Calculated properties

| compound | symmetry | theory | result |
|---|---|---|---|
| Y5Co5In | Cmcm, orthorhombic | DFT (r2SCAN) | Fermi-level DOS projected onto Y 4d orbitals (per eV per Y atom) 0.44; Fermi-level DOS projected onto Co 3d orbitals (per eV per Co atom) 0.49; Fermi-level DOS projected onto In 5s orbitals (per eV per In atom) 0.021; Fermi-level DOS projected onto In 5p orbitals (per eV per In atom) 0.47 |
| TaNbPt2 | Cmmm, orthorhombic | DFT (r2SCAN) | Re εr at 633 nm wavelength -6.5; imaginary relative permittivity (2nk) at 633 nm 35 |
| Sr8AuAs5 | I-4, tetragonal | r²SCAN+rVV10 | ΔHf -1.30 eV per atom |
| C10H10Fe2O6Se2Sn | P-1, triclinic | r²SCAN+rVV10 | average volume per atom 13.0 Å³/atom |